First-principles data

Q: What does r2SCAN+rVV10 shifted to the HSE06 gap give for YLi2RbCl6 (R-3)?
A: The direct absorption onset at α = 1 μm⁻¹ is 6.86 eV, the theoretical energy difference ΔE (absorption onset minus band gap) is 0.17 eV, the direct absorption onset at α = 10 μm⁻¹ is 6.93 eV, the direct optical absorption coefficient α at λ = 589 nm is 0.00 per μm and the ideal solar conversion efficiency of a 0.5 micron thick PV cell without phonon-assisted absorption is 0.0 %.

Task: estimate the HSE06 result for C10H10HgI2N4 (P-1).
Answer: theoretical smallest valence-to-conduction band separation at the same k-point 2.36 eV, theoretical band gap with SOC 2.17 eV and theoretical direct gap Eg,dir with spin-orbit coupling included 2.17 eV

Task: estimate the r2SCAN+rVV10 result for C12H11IO4 (P-1).
Answer: atomic volume 10.2 Å³ per atom

Q: What does r²SCAN give for CuCaSr2Ba (P4/mmm)?
A: The Im ε_inter at ħω = 0.5 eV is 52, the Im ε_inter at ħω = 0.75 eV is 44, the Im ε_inter at ħω = 1 eV is 24, the Im ε_inter at ħω = 1.25 eV is 15, the Im ε_inter at ħω = 1.5 eV is 13 and the Im ε_inter at ħω = 2 eV is 9.3.

Q: What does r2SCAN+rVV10 give for Cd2MgTe3 (Cc)?
A: The elastic constant C11 is 62.6 GPa, the elastic constant C12 is 32.1 GPa, the elastic constant C13 is 28.5 GPa, the elastic constant C22 is 62.7 GPa, the elastic constant C23 is 28.5 GPa and the elastic constant C33 is 66.7 GPa.

Q: What does r²SCAN give for Y2Fe3Co (R-3m)?
A: The partial DOS of Y 4d states at EF per eV and Y atom is 0.21, the partial DOS of Fe 3d states at EF per eV and Fe atom is 0.25 and the partial DOS of Co 3d states at EF per eV and Co atom is 0.12.

Task: estimate the r²SCAN result for Pd9MgSc2 (P4/mmm).
Answer: Mg quadrupolar coupling constant CQ (absolute value) 0.556 MHz and highest nuclear quadrupole resonance frequency of magnesium 0.167 MHz

Q: What does r²SCAN give for Zr2CoAl3 (R-3m)?
A: The Co quadrupolar coupling constant CQ (absolute value) is 23.5 MHz, the highest nuclear quadrupole resonance frequency of cobalt is 5.01 MHz, the Al-site Vzz is -1.47 ×10²¹ V/m², the EFG asymmetry (Al) is 0.60, the Al quadrupolar coupling constant CQ (absolute value) is 5.20 MHz and the highest nuclear quadrupole resonance frequency of aluminum is 1.47 MHz.